First-principles data

| crystal | space group | theory | result |
|---|---|---|---|
| PtMo | Amm2, orthorhombic | r2SCAN | imaginary part of the interband dielectric function at 3 eV 31; imaginary part of the interband dielectric function at 5 eV 11 |
| Ir3Fe2 | R-3m, rhombohedral | r2SCAN | imaginary part of the interband dielectric function at 3 eV 19; imaginary part of the interband dielectric function at 5 eV 6.7 |
| Pd2ScSr | P4/mmm, tetragonal | r2SCAN | imaginary part of the interband dielectric function at 3 eV 6.1; imaginary part of the interband dielectric function at 5 eV 8.9 |
| Sr4IrGa3 | Pmm2 | r2SCAN | imaginary part of the interband dielectric function at 3 eV 7.6; imaginary part of the interband dielectric function at 5 eV 4.1 |
| Au7Cu2Pd3 | Fmmm, orthorhombic | r2SCAN | imaginary part of the interband dielectric function at 3 eV 9.8; imaginary part of the interband dielectric function at 5 eV 4.7 |
| Ga2Cu2ScCa | P-3m1, trigonal | r2SCAN | imaginary part of the interband dielectric function at 3 eV 11; imaginary part of the interband dielectric function at 5 eV 7.5 |
| SnRuHf | P-62m, hexagonal | r2SCAN | imaginary part of the interband dielectric function at 3 eV 20; imaginary part of the interband dielectric function at 5 eV 15 |
| In4Ni2Sc3 | P-6, hexagonal | r2SCAN | imaginary part of the interband dielectric function at 0.5 eV 16; imaginary part of the interband dielectric function at 0.75 eV 19; imaginary part of the interband dielectric function at 1 eV 37; imaginary part of the interband dielectric function at 1.25 eV 33; imaginary part of the interband dielectric function at 1.5 eV 30; imaginary part of the interband dielectric function at 2 eV 25 |
| bismuth iridate | Fd-3m, cubic | r2SCAN | imaginary part of the interband dielectric function at 3 eV 2.3; imaginary part of the interband dielectric function at 5 eV 8.8 |
| TiPrGe | P4/nmm, tetragonal | r2SCAN | imaginary part of the interband dielectric function at 3 eV 11; imaginary part of the interband dielectric function at 5 eV 9.1 |
| NiMnTa4 | I422, tetragonal | r2SCAN | imaginary part of the interband dielectric function at 3 eV 20; imaginary part of the interband dielectric function at 5 eV 13 |
| Sr2Au4Ga3Si | P-4m2 | r2SCAN | imaginary part of the interband dielectric function at 0.5 eV 63; imaginary part of the interband dielectric function at 0.75 eV 47; imaginary part of the interband dielectric function at 1 eV 40; imaginary part of the interband dielectric function at 1.25 eV 31; imaginary part of the interband dielectric function at 1.5 eV 26; imaginary part of the interband dielectric function at 2 eV 17 |
| ZnMoNb14 | P4/mmm, tetragonal | r2SCAN | imaginary part of the interband dielectric function at 3 eV 18; imaginary part of the interband dielectric function at 5 eV 17 |
| Sn4PtRhCa2 | Amm2, orthorhombic | r2SCAN | imaginary part of the interband dielectric function at 3 eV 13; imaginary part of the interband dielectric function at 5 eV 7.4 |
| InAgCa6 | I4/mmm, tetragonal | r2SCAN | imaginary part of the interband dielectric function at 0.5 eV 71; imaginary part of the interband dielectric function at 0.75 eV 36; imaginary part of the interband dielectric function at 1 eV 23; imaginary part of the interband dielectric function at 1.25 eV 19; imaginary part of the interband dielectric function at 1.5 eV 8.7; imaginary part of the interband dielectric function at 2 eV 3.8 |
| Mg2ScLa | P4/mmm, tetragonal | r2SCAN | imaginary part of the interband dielectric function at 3 eV 6.6; imaginary part of the interband dielectric function at 5 eV 6.2 |
| Co5Mo | P-62m, hexagonal | r2SCAN | imaginary part of the interband dielectric function at 0.5 eV 94; imaginary part of the interband dielectric function at 0.75 eV 49; imaginary part of the interband dielectric function at 1 eV 37; imaginary part of the interband dielectric function at 1.25 eV 43; imaginary part of the interband dielectric function at 1.5 eV 42; imaginary part of the interband dielectric function at 2 eV 37 |
| Zr2YCa3N6 | C2/m, monoclinic | r2SCAN | imaginary part of the interband dielectric function at 0.5 eV 19; imaginary part of the interband dielectric function at 0.75 eV 9.5; imaginary part of the interband dielectric function at 1 eV 2.4; imaginary part of the interband dielectric function at 1.25 eV 1.4; imaginary part of the interband dielectric function at 1.5 eV 0.82; imaginary part of the interband dielectric function at 2 eV 4.3 |
| Zn10LaSr | Pmmm, orthorhombic | r2SCAN | imaginary part of the interband dielectric function at 3 eV 12; imaginary part of the interband dielectric function at 5 eV 5.0 |
| Zr8O3N | C2/m | r2SCAN | imaginary part of the interband dielectric function at 3 eV 12; imaginary part of the interband dielectric function at 5 eV 8.0 |
| RhNi2La2 | Immm, orthorhombic | r2SCAN | imaginary part of the interband dielectric function at 3 eV 19; imaginary part of the interband dielectric function at 5 eV 8.0 |
| Cu6InAl | Pmm2 | r2SCAN | imaginary part of the interband dielectric function at 3 eV 12; imaginary part of the interband dielectric function at 5 eV 6.3 |
| In2Pd2HfScLi2 | P-4m2, tetragonal | r2SCAN | imaginary part of the interband dielectric function at 0.5 eV 14; imaginary part of the interband dielectric function at 0.75 eV 3.0; imaginary part of the interband dielectric function at 1 eV 1.4; imaginary part of the interband dielectric function at 1.25 eV 1.6; imaginary part of the interband dielectric function at 1.5 eV 8.9; imaginary part of the interband dielectric function at 2 eV 21 |
| Ba2Sr3Al5Sn | P-6m2 | r2SCAN | imaginary part of the interband dielectric function at 3 eV 13; imaginary part of the interband dielectric function at 5 eV 4.8 |